Simulation summary

With harmonic transition-state theory on RPBE//rev-vdW-DF2, we obtain for CH$_3$CNHCH$_2$(a) → CH$_3$CNHCH(a) + H(a) on the Ru(0001) facet a log10 of the forward rate constant in s⁻¹ (200 °C) of 12.2, a log10 of the forward rate constant in s⁻¹ (300 °C) of 12.5, a log10 of the forward rate constant in s⁻¹ (400 °C) of 12.8 and a log10 of the backward rate constant in s⁻¹ (300 °C, per site at unit coverages) of 7.6.

With harmonic transition-state theory on rev-vdW-DF2, we obtain for AlH$_2$I(a) → AlHI(a) + H(a) on the Mo(110) facet (remark: this method missed its lab check on barriers; a bond is so stretched that an adsorbate may be little more than its pieces) a log10 of the forward rate constant in s⁻¹ (200 °C) of 13.0, a log10 of the forward rate constant in s⁻¹ (300 °C) of 13.1 and a log10 of the forward rate constant in s⁻¹ (400 °C) of 13.1.

With harmonic transition-state theory on rev-vdW-DF2, we obtain for the reaction CHNH2* → CHNH* + H* on Ni/Si-terminated NiSi(010) (axes b < a < c) (remark: this method missed its lab check on barriers) a log10 of the forward rate constant in s⁻¹ (200 °C) of 5.9, a log10 of the forward rate constant in s⁻¹ (300 °C) of 7.1, a log10 of the forward rate constant in s⁻¹ (400 °C) of 8.0 and a log10 of the backward rate constant in s⁻¹ (300 °C, per site at unit coverages) of 4.1.

Calculations on the reaction Rh(EtCp)(chd)* → Rh(EtCp)* + chd* on Rh(211) (chd: 1,3-cyclohexadiene) with harmonic transition-state theory on r2SCAN+rVV10//rev-vdW-DF2 (remark: the same calculation in rev-vdW-DF2 missed its lab check on barriers; DFT didn't follow the whole path; the slab's lower magnetic state isn't used) yield a log10 of the forward rate constant in s⁻¹ (200 °C) of 12.2, a log10 of the forward rate constant in s⁻¹ (300 °C) of 12.5, a log10 of the forward rate constant in s⁻¹ (400 °C) of 12.7, a log10 of the backward rate constant in s⁻¹ (300 °C, per site at unit coverages) of -3.4 and a log10 of the reaction probability per collision from the gas (300 °C) of 0.0.

With harmonic transition-state theory on rev-vdW-DF2, we obtain for the reaction Ir(cod)(Cp)* → Ir(cod)* + (Cp)* on Ir(111) (cod: 1,5-cyclooctadiene) (remark: this method missed its lab check on barriers; the saddle is mainly another motion than the bond's breaking) a log10 of the forward rate constant in s⁻¹ (200 °C) of 2.4, a log10 of the forward rate constant in s⁻¹ (300 °C) of 4.4, a log10 of the forward rate constant in s⁻¹ (400 °C) of 5.9, a log10 of the backward rate constant in s⁻¹ (300 °C, per site at unit coverages) of -20.2 and a log10 of the reaction probability per collision from the gas (300 °C) of -2.8.

Calculations on the dissociation of adsorbed HCl into adsorbed Cl and H on Si-terminated TaSi$_2$(10$\bar{1}$2) with harmonic transition-state theory on optB88-vdW//rev-vdW-DF2 (remark: the same calculation in rev-vdW-DF2 missed its lab check on barriers) yield a log10 of the forward rate constant in s⁻¹ (200 °C) of 10.8, a log10 of the forward rate constant in s⁻¹ (300 °C) of 10.9, a log10 of the forward rate constant in s⁻¹ (400 °C) of 11.0, a log10 of the backward rate constant in s⁻¹ (300 °C, per site at unit coverages) of 0.3 and a log10 of the reaction probability per collision from the gas (300 °C) of -0.9.

With harmonic transition-state theory on optB88-vdW//rev-vdW-DF2, we obtain for the reaction HCHO* → HCO* + H* on Mo/N-terminated β-Mo2N(001) (remark: the same calculation in rev-vdW-DF2 missed its lab check on barriers) a log10 of the forward rate constant in s⁻¹ (200 °C) of 9.5, a log10 of the forward rate constant in s⁻¹ (300 °C) of 10.1, a log10 of the forward rate constant in s⁻¹ (400 °C) of 10.6, a log10 of the backward rate constant in s⁻¹ (300 °C, per site at unit coverages) of 8.3 and a log10 of the reaction probability per collision from the gas (300 °C) of 0.0.

With harmonic transition-state theory on optB88-vdW//rev-vdW-DF2, we obtain for the reaction C2H6* → C2H5* + H* on Pt(111) (remark: the same calculation in rev-vdW-DF2 missed its lab check on barriers) a log10 of the forward rate constant in s⁻¹ (200 °C) of 5.3, a log10 of the forward rate constant in s⁻¹ (300 °C) of 6.4, a log10 of the forward rate constant in s⁻¹ (400 °C) of 7.2, a log10 of the backward rate constant in s⁻¹ (300 °C, per site at unit coverages) of 6.0 and a log10 of the reaction probability per collision from the gas (300 °C) of -4.7.

With harmonic transition-state theory on r2SCAN+rVV10//rev-vdW-DF2, we obtain for the reaction TiCpCl3* + SiCl3* → TiCpCl2* + SiCl4* on Si-terminated C54-TiSi2(111) (remark: the same calculation in rev-vdW-DF2 missed its lab check on barriers; DFT didn't follow the whole path; further bonds break past the saddle) a log10 of the forward rate constant in s⁻¹ (200 °C, per site at unit coverages) of 3.9, a log10 of the forward rate constant in s⁻¹ (300 °C, per site at unit coverages) of 5.2, a log10 of the forward rate constant in s⁻¹ (400 °C, per site at unit coverages) of 6.2 and a log10 of the backward rate constant in s⁻¹ (300 °C, per site at unit coverages) of 8.6.

With harmonic transition-state theory on optB88-vdW//rev-vdW-DF2, we obtain for the reaction Mo(CH3NCH2)(N(CH3)2)3* → Mo(N(CH3)2)3* + CH3NCH2* on Si-terminated tetragonal MoSi2(112) (remark: the same calculation in rev-vdW-DF2 missed its lab check on barriers; the saddle has no imaginary mode on a rigid slab; the surface itself rearranges) a log10 of the forward rate constant in s⁻¹ (200 °C) of 5.3, a log10 of the forward rate constant in s⁻¹ (300 °C) of 6.5, a log10 of the forward rate constant in s⁻¹ (400 °C) of 7.3 and a log10 of the backward rate constant in s⁻¹ (300 °C, per site at unit coverages) of -7.9.

With harmonic transition-state theory on r2SCAN+rVV10//rev-vdW-DF2, we obtain for C$_2$H$_4$* dissociation to 2 CH$_2$* on the Al termination of Al$_3$Ti(110) (remark: the same calculation in rev-vdW-DF2 missed its lab check on barriers) a log10 of the forward rate constant in s⁻¹ (200 °C) of 0.9, a log10 of the forward rate constant in s⁻¹ (300 °C) of 3.1, a log10 of the forward rate constant in s⁻¹ (400 °C) of 4.8, a log10 of the backward rate constant in s⁻¹ (300 °C, per site at unit coverages) of -1.2 and a log10 of the reaction probability per collision from the gas (300 °C) of -9.3.